Simulation summary

Compound & System & Theory & Remark & E$_{removal}$ (easiest site found, any ligands from the surface) [eV] \\
\hline
4H-SiC(000$\bar{1}$) with one H per top C atom, after an uptake of 6.1 O nm⁻² & removal of one surface atom as CO2(g), simulation cell with a 0.98 nm² cross-section parallel to the surface & RPBE//r2SCAN+rVV10 & not checked against measurements; a rebuilt layer, which a real surface needn't reach; an upper bound; on the hexagonally stacked one of this polytype's two terraces; this coverage is unstable against its neighbours, or a lower structure was missed & -0.87 \\
Ge(100)-(2×1) passivated with one Cl per dimer atom, in which 6.3 Cl/nm² have been swapped for F & removal of one surface atom as GeF4(g), simulation cell with a 1.28 nm² cross-section parallel to the surface & rev-vdW-DF2//r2SCAN+rVV10 & not checked against measurements; an upper bound & 2.97 \\
Si(111), with one H on each top Si atom, after adsorbing 3.5 HCl per nm² & removal of one surface atom as SiCl4(g), 1.15 nm² cell & r2SCAN+rVV10 & not checked against measurements; a rebuilt layer, which a real surface needn't reach; an upper bound & 4.71 \\